First-principles data

When V_Te^{0} (3-fold site) in Bi1 Ge1 Te3 (space group P-1) (30-atom simulation cell) is calculated with rVV10, the D(E) averaged from about 0.4 eV below to about 0.4 eV above E_F is 0.522 states/eV per atom. We ran r²SCAN on Ga6 Y1 (space group P4/nbm) and found that its D(E) averaged from about 0.4 eV below to about 0.4 eV above E_F is 0.140 states/eV per atom. We ran PBEsol on Al_Si (site 1 of 3) in Co3 Si5 Zr2 (space group C2/c) (1 out of 20) and found that its D(E) averaged from about 0.4 eV below to about 0.4 eV above E_F is 0.392 states/eV per atom, its spin polarization ratio near the Fermi energy is -1.18 %, its total spin magnetic moment of the cell is 0.956 μ_B and its maximum atom-resolved spin moment is 0.285 μ_B. When Ga4 La1 Y1 Zn4 (space group Cmmm) is calculated with AM05, the D(E) averaged from about 0.4 eV below to about 0.4 eV above E_F is 0.313 states/eV per atom.